Relaxed structures from a DFT study of Al(CH3)3 adsorbed on Al/Ni-terminated NiAl(110) precovered with 2.1 PF3 per nm²

They can include metastable forms and reference structures, such as a clean host or a free molecule. Learned potentials proposed many of the starting structures, and made any amorphous part.

A slab (Al33C3F6H9Ni32P2), relaxed in rev-vdW-DF2 with the first 32 atoms held:
85
Lattice="9.9787 0 0 -3.3262 9.408 0 0 0 25" pbc="T T F"
Ni 0 0 6
Al 2.495 0 6
Ni 4.989 0 6
Al 7.484 0 6
Al -0.832 2.352 6
Ni 1.663 2.352 6
Al 4.158 2.352 6
Ni 6.652 2.352 6
Ni -1.663 4.704 6
Al 0.832 4.704 6
Ni 3.326 4.704 6
Al 5.821 4.704 6
Al -2.495 7.056 6
Ni 0 7.056 6
Al 2.495 7.056 6
Ni 4.989 7.056 6
Al 0.832 1.176 8.037
Ni 3.326 1.176 8.037
Al 5.821 1.176 8.037
Ni 8.316 1.176 8.037
Ni 0 3.528 8.037
Al 2.495 3.528 8.037
Ni 4.989 3.528 8.037
Al 7.484 3.528 8.037
Al -0.832 5.88 8.037
Ni 1.663 5.88 8.037
Al 4.158 5.88 8.037
Ni 6.653 5.88 8.037
Ni -1.663 8.232 8.037
Al 0.832 8.232 8.037
Ni 3.326 8.232 8.037
Al 5.821 8.232 8.037
Al 7.484 0.008 10.033
Ni 1.668 2.338 10.009
Al 9.138 2.357 10.025
Ni 8.302 4.724 10.033
Ni 5.009 7.058 10.026
Ni 1.653 9.406 10
Al 4.18 2.379 10.062
Ni 6.64 2.369 10.072
Al 0.844 4.713 10.075
Ni 3.328 4.7 10.113
Al 5.81 4.69 10.098
Ni -0.001 7.042 10.101
Al 2.487 7.023 10.063
Al -2.47 7.096 10.092
Al -0.858 9.37 10.079
Ni 6.652 9.399 10.068
Ni 3.347 1.176 11.904
Ni 3.337 8.228 11.932
Ni 8.325 1.193 11.953
Ni -0.029 3.493 11.955
Ni 6.69 5.935 11.994
Al 5.854 1.116 12.1
Al 0.815 1.196 12.108
Al 2.446 3.478 12.084
Al 7.503 3.536 12.145
Al -0.845 5.843 12.121
Al 4.214 5.906 12.102
Al 0.875 8.256 12.064
Ni 1.67 5.866 12.232
Al 5.773 8.255 12.166
Ni 4.975 3.494 12.253
Ni -1.626 8.25 12.302
Al 7.263 7.066 14.239
P 4.885 3.197 14.311
P 1.721 5.912 14.305
C -1.374 8.947 14.275
H -0.358 9.365 14.287
H 1.27 0.359 14.556
H 5.362 9.029 14.622
F 5.663 1.979 14.986
F 3.486 2.912 15.019
F 3.114 5.898 15.076
F 1.115 7.154 15.099
C 5.735 8.089 15.061
H -1.685 4.795 15.155
F 1.041 4.773 15.165
H 4.868 7.438 15.234
H -1.335 8.278 15.168
F 5.381 4.303 15.325
C -1.954 5.784 15.552
H 6.154 8.358 16.05
H -1.067 6.186 16.066
H 7.247 5.63 16.317

A slab (Al33C3F6H9Ni32P2), relaxed in rev-vdW-DF2 with the first 32 atoms held:
85
Lattice="9.9787 0 0 -3.3262 9.408 0 0 0 25" pbc="T T F"
Ni 0 0 6
Al 2.495 0 6
Ni 4.989 0 6
Al 7.484 0 6
Al -0.832 2.352 6
Ni 1.663 2.352 6
Al 4.158 2.352 6
Ni 6.652 2.352 6
Ni -1.663 4.704 6
Al 0.832 4.704 6
Ni 3.326 4.704 6
Al 5.821 4.704 6
Al -2.495 7.056 6
Ni 0 7.056 6
Al 2.495 7.056 6
Ni 4.989 7.056 6
Al 0.832 1.176 8.037
Ni 3.326 1.176 8.037
Al 5.821 1.176 8.037
Ni 8.316 1.176 8.037
Ni 0 3.528 8.037
Al 2.495 3.528 8.037
Ni 4.989 3.528 8.037
Al 7.484 3.528 8.037
Al -0.832 5.88 8.037
Ni 1.663 5.88 8.037
Al 4.158 5.88 8.037
Ni 6.653 5.88 8.037
Ni -1.663 8.232 8.037
Al 0.832 8.232 8.037
Ni 3.326 8.232 8.037
Al 5.821 8.232 8.037
Ni 1.667 2.356 9.999
Ni -1.651 4.707 10.015
Al 0.842 4.715 10.043
Al 2.498 7.048 10.034
Ni 4.987 7.049 10.026
Al -2.489 7.055 10.027
Al -0.84 9.398 10.042
Al 7.491 0.008 10.087
Ni 9.953 0.008 10.066
Ni 6.658 2.349 10.112
Al 9.137 2.332 10.073
Al 4.184 2.367 10.067
Ni 3.348 4.695 10.063
Al 5.82 4.684 10.084
Ni 0.027 7.074 10.075
Ni 1.643 9.373 10.066
Ni 3.331 1.158 11.925
Ni 0.022 3.535 11.938
Ni -1.673 8.209 11.945
Ni 1.714 5.909 11.997
Ni 6.69 5.912 11.96
Ni 3.297 8.174 11.963
Al 5.824 1.111 12.079
Al 0.899 1.173 12.095
Al 2.462 3.526 12.099
Al 7.527 3.583 12.092
Al -0.804 5.873 12.146
Al 4.172 5.882 12.131
Al 5.827 8.195 12.129
Ni 8.342 1.176 12.23
Ni 5.013 3.502 12.227
Al 0.797 8.229 12.49
P 8.533 1.301 14.3
P 4.919 3.389 14.299
Al 1.78 6.537 14.434
H 3.909 0.1 14.507
C 0.558 8.413 14.63
H -0.481 8.126 14.847
F -0.037 1.035 14.995
F 8.223 2.668 15.047
F 3.518 3.527 15.045
H -0.575 5.434 14.961
H 4.37 7.014 14.967
F 5.363 2.056 15.055
F 7.683 0.366 15.249
H 0.756 4.288 15.223
F 5.73 4.394 15.209
C 0.463 5.346 15.325
C 3.434 6.801 15.503
H 1.15 8.277 15.558
H 3.596 5.895 16.109
H 3.283 7.634 16.21
H 0.456 5.592 16.403

A slab (Al33C3F6H9Ni32P2), relaxed in rev-vdW-DF2 with the first 32 atoms held:
85
Lattice="9.9787 0 0 -3.3262 9.408 0 0 0 25" pbc="T T F"
Ni 0 0 6
Al 2.495 0 6
Ni 4.989 0 6
Al 7.484 0 6
Al -0.832 2.352 6
Ni 1.663 2.352 6
Al 4.158 2.352 6
Ni 6.652 2.352 6
Ni -1.663 4.704 6
Al 0.832 4.704 6
Ni 3.326 4.704 6
Al 5.821 4.704 6
Al -2.495 7.056 6
Ni 0 7.056 6
Al 2.495 7.056 6
Ni 4.989 7.056 6
Al 0.832 1.176 8.037
Ni 3.326 1.176 8.037
Al 5.821 1.176 8.037
Ni 8.316 1.176 8.037
Ni 0 3.528 8.037
Al 2.495 3.528 8.037
Ni 4.989 3.528 8.037
Al 7.484 3.528 8.037
Al -0.832 5.88 8.037
Ni 1.663 5.88 8.037
Al 4.158 5.88 8.037
Ni 6.653 5.88 8.037
Ni -1.663 8.232 8.037
Al 0.832 8.232 8.037
Ni 3.326 8.232 8.037
Al 5.821 8.232 8.037
Al 2.478 0.004 10.035
Al 4.144 2.337 10.041
Ni 1.653 2.356 10.026
Al 0.834 4.715 10.031
Ni 3.336 4.697 10.016
Al 2.499 7.042 10.038
Ni 5.006 7.047 10.046
Al 7.489 0.013 10.067
Ni 9.963 0.016 10.069
Ni 6.657 2.337 10.052
Al 9.132 2.349 10.084
Ni -1.665 4.74 10.064
Al 5.838 4.724 10.081
Al -2.495 7.058 10.107
Ni 0.01 7.096 10.064
Ni 1.632 9.362 10.058
Ni 4.965 3.504 11.926
Ni 3.312 8.202 11.925
Ni 3.261 1.128 11.996
Ni 0.025 3.584 11.952
Ni 1.665 5.882 11.96
Ni -1.617 8.316 11.999
Al 0.821 1.224 12.132
Al 5.744 1.167 12.064
Al 7.498 3.517 12.059
Al -0.786 5.913 12.127
Al 4.122 5.868 12.129
Al 5.829 8.211 12.085
Ni 8.274 1.157 12.235
Al 2.494 3.534 12.154
Ni 6.675 5.856 12.264
Al 0.879 8.219 12.527
P 8.04 1.08 14.301
P 6.69 5.606 14.332
Al 2.906 0.349 14.394
H 2.146 7.932 14.538
C 1.077 8.151 14.701
H 4.405 2.539 14.804
F 6.618 1.376 14.955
F 6.398 4.181 14.972
H 0.581 7.221 15.017
H -2.634 8.385 15.006
F 4.957 9.136 15.089
C 3.537 2.036 15.245
F 8.883 2.031 15.244
H 2.69 2.746 15.23
F -1.958 5.885 15.154
F 5.694 6.416 15.258
C -1.899 9.035 15.488
H 1.115 8.822 15.584
H 0.882 0.478 15.926
H 3.758 1.82 16.307
H -1.46 8.465 16.326

A slab (Al33C3F6H9Ni32P2), relaxed in rev-vdW-DF2 with the first 32 atoms held:
85
Lattice="9.9787 0 0 -3.3262 9.408 0 0 0 25" pbc="T T F"
Ni 0 0 6
Al 2.495 0 6
Ni 4.989 0 6
Al 7.484 0 6
Al -0.832 2.352 6
Ni 1.663 2.352 6
Al 4.158 2.352 6
Ni 6.652 2.352 6
Ni -1.663 4.704 6
Al 0.832 4.704 6
Ni 3.326 4.704 6
Al 5.821 4.704 6
Al -2.495 7.056 6
Ni 0 7.056 6
Al 2.495 7.056 6
Ni 4.989 7.056 6
Al 0.832 1.176 8.037
Ni 3.326 1.176 8.037
Al 5.821 1.176 8.037
Ni 8.316 1.176 8.037
Ni 0 3.528 8.037
Al 2.495 3.528 8.037
Ni 4.989 3.528 8.037
Al 7.484 3.528 8.037
Al -0.832 5.88 8.037
Ni 1.663 5.88 8.037
Al 4.158 5.88 8.037
Ni 6.653 5.88 8.037
Ni -1.663 8.232 8.037
Al 0.832 8.232 8.037
Ni 3.326 8.232 8.037
Al 5.821 8.232 8.037
Ni 1.65 2.348 9.995
Al 0.828 4.716 10.031
Al -2.493 7.068 10.04
Al 2.491 7.06 10.028
Ni 4.99 7.07 10.01
Al -0.841 9.402 10.043
Al 7.487 0.026 10.072
Ni 9.967 0.005 10.076
Al 9.117 2.335 10.06
Al 4.161 2.373 10.072
Ni 6.644 2.354 10.089
Ni -1.659 4.737 10.054
Ni 3.346 4.694 10.063
Al 5.8 4.696 10.076
Ni -0.004 7.069 10.102
Ni 1.63 9.39 10.061
Ni 3.292 1.171 11.94
Ni -0.024 3.543 11.916
Ni 1.656 5.906 11.923
Ni 6.646 5.925 11.942
Ni 3.289 8.231 11.936
Ni -1.692 8.248 12
Al 0.856 1.186 12.108
Al 5.774 1.163 12.075
Al 2.407 3.534 12.082
Al 7.455 3.591 12.069
Al 4.134 5.947 12.116
Al 5.805 8.223 12.134
Ni 8.286 1.212 12.217
Ni 4.922 3.558 12.237
Al -0.841 5.872 12.33
Al 0.818 8.247 12.424
P 8.39 1.371 14.282
P 4.684 3.564 14.303
H -0.357 4.759 14.278
Al -1.083 7.704 14.296
H 1.658 9.033 14.506
C -0.882 5.65 14.664
C 0.988 8.173 14.672
H 1.616 7.288 14.85
F -0.185 1.603 14.996
F 3.292 3.982 14.965
H -1.882 5.329 14.992
F 4.854 2.218 15.136
F 7.644 2.549 15.055
F 7.883 0.196 15.22
F 5.587 4.486 15.227
H -0.284 5.902 15.563
H 0.515 8.449 15.639
H 6.764 8.09 15.717
C -2.143 8.308 15.835
H -2.037 9.383 16.032
H -1.794 7.763 16.729

A slab (Al33C3F6H9Ni32P2), relaxed in rev-vdW-DF2 with the first 32 atoms held:
85
Lattice="9.9787 0 0 -3.3262 9.408 0 0 0 25" pbc="T T F"
Ni 0 0 6
Al 2.495 0 6
Ni 4.989 0 6
Al 7.484 0 6
Al -0.832 2.352 6
Ni 1.663 2.352 6
Al 4.158 2.352 6
Ni 6.652 2.352 6
Ni -1.663 4.704 6
Al 0.832 4.704 6
Ni 3.326 4.704 6
Al 5.821 4.704 6
Al -2.495 7.056 6
Ni 0 7.056 6
Al 2.495 7.056 6
Ni 4.989 7.056 6
Al 0.832 1.176 8.037
Ni 3.326 1.176 8.037
Al 5.821 1.176 8.037
Ni 8.316 1.176 8.037
Ni 0 3.528 8.037
Al 2.495 3.528 8.037
Ni 4.989 3.528 8.037
Al 7.484 3.528 8.037
Al -0.832 5.88 8.037
Ni 1.663 5.88 8.037
Al 4.158 5.88 8.037
Ni 6.653 5.88 8.037
Ni -1.663 8.232 8.037
Al 0.832 8.232 8.037
Ni 3.326 8.232 8.037
Al 5.821 8.232 8.037
Al 2.497 0.011 10.044
Al 4.156 2.345 10.047
Ni 1.659 2.366 10.025
Al 0.835 4.714 10.045
Ni 3.333 4.691 10.024
Al 2.493 7.048 10.045
Ni -0.005 7.07 10.024
Ni 1.669 9.397 10.023
Al 7.496 0.009 10.089
Ni 9.967 0.015 10.062
Ni 6.662 2.334 10.059
Al 9.138 2.341 10.088
Al 5.832 4.712 10.09
Ni 8.303 4.717 10.058
Ni 4.997 7.037 10.057
Al 7.474 7.045 10.087
Ni 3.328 1.178 11.984
Ni 4.971 3.494 11.965
Ni 0.026 3.566 11.955
Ni 1.665 5.883 11.985
Ni 3.306 8.196 11.962
Ni -1.637 8.269 11.955
Al 0.874 1.194 12.13
Al 5.78 1.157 12.132
Al 7.489 3.517 12.084
Al -0.792 5.896 12.122
Al 4.117 5.861 12.13
Al 5.824 8.222 12.082
Ni 8.322 1.17 12.249
Al 2.498 3.527 12.19
Al 0.835 8.234 12.18
Ni 6.657 5.874 12.252
P 8.318 1.12 14.334
P 6.654 5.835 14.328
H 1.361 5.985 14.833
H -0.608 9.225 15.041
F 6.96 1.306 15.132
F 7.135 4.546 15.121
F -2.423 6.883 15.148
F 5.477 9.219 15.096
F 9.181 2.153 15.165
F 5.323 6.074 15.153
H 0.116 4.847 15.406
H 1.093 9.169 15.522
C 0.77 5.681 15.714
C 0.065 9.01 15.891
H 1.478 5.254 16.447
Al -0.22 7.173 16.547
H 3.189 0.368 16.656
H -1.695 5.809 18.182
C -1.288 6.832 18.157
H -2.132 7.534 18.251
H -0.677 6.952 19.068

A slab (Al32F6Ni32P2), relaxed in rev-vdW-DF2 with the first 32 atoms held:
72
Lattice="9.9787 0 0 -3.3262 9.408 0 0 0 25" pbc="T T F"
Ni 0 0 6
Al 2.495 0 6
Ni 4.989 0 6
Al 7.484 0 6
Al -0.832 2.352 6
Ni 1.663 2.352 6
Al 4.158 2.352 6
Ni 6.652 2.352 6
Ni -1.663 4.704 6
Al 0.832 4.704 6
Ni 3.326 4.704 6
Al 5.821 4.704 6
Al -2.495 7.056 6
Ni 0 7.056 6
Al 2.495 7.056 6
Ni 4.989 7.056 6
Al 0.832 1.176 8.037
Ni 3.326 1.176 8.037
Al 5.821 1.176 8.037
Ni 8.316 1.176 8.037
Ni 0 3.528 8.037
Al 2.495 3.528 8.037
Ni 4.989 3.528 8.037
Al 7.484 3.528 8.037
Al -0.832 5.88 8.037
Ni 1.663 5.88 8.037
Al 4.158 5.88 8.037
Ni 6.653 5.88 8.037
Ni -1.663 8.232 8.037
Al 0.832 8.232 8.037
Ni 3.326 8.232 8.037
Al 5.821 8.232 8.037
Ni 1.663 2.352 10.008
Ni -1.658 4.712 10.022
Al 0.837 4.713 10.044
Al 2.49 7.046 10.043
Al -2.49 7.066 10.043
Ni 0 7.056 10.032
Ni 4.989 7.056 10.015
Al -0.837 9.4 10.044
Ni 1.658 9.401 10.022
Al 7.492 0.016 10.087
Ni 9.956 0.016 10.071
Al 9.132 2.339 10.085
Al 4.173 2.365 10.085
Ni 6.652 2.352 10.114
Ni 3.348 4.688 10.071
Al 5.813 4.688 10.087
Ni 3.312 1.146 11.959
Ni 0.014 3.558 11.959
Ni 1.666 5.88 11.977
Ni 6.68 5.913 11.96
Ni -1.667 8.233 11.977
Ni 3.298 8.199 11.96
Al 5.789 1.12 12.099
Al 0.874 1.186 12.114
Al 2.452 3.518 12.114
Al 7.515 3.584 12.099
Al 4.156 5.915 12.124
Al 5.822 8.198 12.124
Ni 8.316 1.179 12.236
Ni 4.988 3.526 12.236
Al -0.82 5.894 12.184
Al 0.82 8.219 12.184
P 8.426 1.19 14.318
P 4.876 3.514 14.318
F -0.179 0.856 15.043
F 3.501 3.848 15.042
F 5.181 2.178 15.119
F 8.12 2.526 15.118
F 7.518 0.225 15.178
F 5.783 4.479 15.18
